When CuGa2SbTe2 (I-4m2) is calculated with DFT-r2SCAN, the net magnetic moment is 0.00 μB per atom.
We ran DFT-r2SCAN on triclinic CsWB3O8 (P1, triclinic) and found that its net magnetic moment is 0.00 μB per atom.
When trigonal CsAu3Te2 (P-3m1, trigonal) is calculated with r2SCAN+rVV10, the net magnetic moment is 0.00 μB per atom.
We ran r2SCAN+rVV10 on orthorhombic Li3TlHgTe3 (Pmm2, orthorhombic) and found that its net magnetic moment is 0.00 μB per atom.
We ran DFT-r2SCAN on orthorhombic K2Li2GeSe4 (C222, orthorhombic) and found that its net magnetic moment is 0.00 μB per atom.
We ran DFT-r2SCAN on monoclinic Li2Be2O3 (C2/m, monoclinic) and found that its net magnetic moment is 0.00 μB per atom.
We ran HSE06+D3 on NH4SnF3 (Cm) and found that its net magnetic moment is 0.00 μB per atom.
When orthorhombic Rb7CaLu6F27 (Immm, orthorhombic) is calculated with DFT-r2SCAN, the net magnetic moment is 0.00 μB per atom.
We ran r2SCAN+rVV10 on RbGaF4 (P4/mbm) and found that its net magnetic moment is 0.00 μB per atom.
We ran DFT-r2SCAN on hexagonal LaAuSn (P-6m2, hexagonal) and found that its net magnetic moment is 0.00 μB per atom.
We ran DFT-r2SCAN on CsKMg2F6 (P4/mmm) and found that its net magnetic moment is 0.00 μB per atom.
We ran DFT-r2SCAN on tetragonal YbNiN (P42/mmc, tetragonal) (remark: the magnetic order is undecided) and found that its net magnetic moment is 0.00 μB per atom.
When monoclinic Li5NiN2 (P2/m, monoclinic) is calculated with DFT-r2SCAN, the net magnetic moment is 0.00 μB per atom.
When cubic Ca3PbO4 (Pm-3m, cubic) is calculated with DFT-HSE06, the net magnetic moment is 0.00 μB per atom.
When cubic cesium lead fluoride (Pm-3m, cubic) is calculated with rev-vdW-DF2, the net magnetic moment is 0.00 μB per atom.
When AuCu3-type ThSn3 (Pm-3m) is calculated with r2SCAN+rVV10, the net magnetic moment is 0.00 μB per atom.
When orthorhombic Ca2HfO4 (Pbam, orthorhombic) is calculated with DFT-r2SCAN, the net magnetic moment is 0.00 μB per atom.
We ran DFT-r2SCAN on Nb3CP (Cmcm) and found that its net magnetic moment is 0.00 μB per atom.
When ThCoB4 (Cmmm) is calculated with DFT-r2SCAN, the net magnetic moment is 0.00 μB per atom.
When rhombohedral Zr2N2ICl (R-3m, rhombohedral) is calculated with r2SCAN+rVV10, the net magnetic moment is 0.00 μB per atom.
We ran r2SCAN+U on monoclinic La2CoFeO6 (C2/m, monoclinic) and found that its net magnetic moment is 0.50 μB per atom.
We ran DFT-r2SCAN on Cs2PdCl2F3 (I4/mmm) and found that its net magnetic moment is 0.00 μB per atom.
We ran optB86b-vdW on trigonal CHAsO (P3m1, trigonal) and found that its net magnetic moment is 0.00 μB per atom.
We ran r2SCAN+rVV10 on hexagonal Na4ZnPCl3 (P63/mmc, hexagonal) and found that its net magnetic moment is 0.00 μB per atom.